First-principles data

Calculations on Co migration by the vacancy mechanism in TiSi (Pnma) (on Ti's site, paired with a vacancy of Ti, axes b < c < a, rich limits set by the pure elements or spontaneous vacancies, ignoring other compounds) with optB86b-vdW on r2SCAN geometries (remark: the same calculation in r2SCAN missed its lab check; diffusion in real samples may be far faster) yield an activation energy of diffusion with equilibrium vacancies (Ti-rich) of 5.99 eV and an activation energy of diffusion with equilibrium vacancies (Si-rich) of 4.44 eV.
With optB86b-vdW on r2SCAN geometries, we obtain for titanium diffusion by exchange with a vacancy in gold (Fm-3m, cubic) (substituting for Au, as a complex with a vacant Au site) (remark: the same calculation in r2SCAN missed its lab check on differences between solutes; sensitive to the numerical settings; a moment differs between the k-meshes) an activation energy of diffusion with equilibrium vacancies of 1.81 eV and an activation energy of diffusion at a fixed vacancy concentration of 1.19 eV.